Ba₂TaIrO₆ [P4/mmm, tetragonal] (ε_biax = +4.5% in the (001) plane) was studied in r²SCAN, where its E_strained − E_unstrained equals 60.46 meV atom⁻¹ and its mean biaxial stress (tension positive) equals 14.63 GPa.
PtPdTe4 [P21/c] (+1.2% uniaxial strain along [001]) was studied in PET-OMAD-S (machine-learned potential), where its E_strained − E_unstrained equals 0.542 meV atom⁻¹ and its uniaxial stress (tension positive) equals 0.611 GPa.
cubic CsGeI₃ [Pm-3m, cubic] was studied in TPSS, where its electron effective mass equals 0.11 m_e.
ScY₂Al₂N₅ [C2/m, monoclinic] was studied in GGA-PBEsol (remark: doubtful: it includes the strain energy of another functional's geometry), where its formation energy per atom equals -1.5 eV atom⁻¹.
WS3 [Imma] (+2% biaxial strain in the (010) plane) was studied in GGA-PBE, where its calculated VBM–CBM gap equals 0.0 eV.
Within GW (G₀W₀@PBE), HCdOCl [P6₃mc, hexagonal] is found to have a calculated minimum direct energy gap of 4.257 eV.
Within GGA-PBEsol, rutile TiO2 [P42/mnm] is found to have a cell parameter a of 4.594 Å, a lattice parameter c of 2.943 Å, a density of 4.270 g/cc, a nearest-neighbor distance averaged over all atoms of 1.944 Å and a minimum distance from Ti to any other atom of 1.944 Å. As measured, TiO2 (P42/mnm) has a = 4.593, c = 2.961 Å (rutile) and a density of 4.25 g/cm³ (rutile).
Within DFT-LDA, ordered Sc₀.₇₅In₀.₂₅N [Pm-3m, cubic] (under an applied pressure of 15 GPa) is found to have a cell parameter a of 4.390 Å, a density of 6.000 g/cc, a nearest-neighbor distance averaged over all atoms of 2.195 Å, a shortest center-to-vertex distance in the N coordination polyhedron of 2.195 Å, a d_max from N to its first coordination shell of 2.195 Å and a change in cell volume of -5.846 %.